{"compound": "KCaSb", "space_group": "P4/nmm", "method": "DFT-PBEsol", "single-crystal elastic constant C13 [GPa]": 14.69, "single-crystal elastic constant C33 [GPa]": 32.53, "single-crystal elastic constant C44 [GPa]": 6.79, "median optical excitation energy [eV]": 3.299, "ν (Hill average)": 0.286, "longitudinal wave velocity of the polycrystalline aggregate [km/s]": 3.348}
{"compound": "CsRb2Au3Sb2", "space_group": "R-3m", "method": "DFT-r2SCAN", "remark": "without LO-TO splitting", "highest phonon wavenumber at q = 0 (without LO–TO splitting) [cm-1]": 184}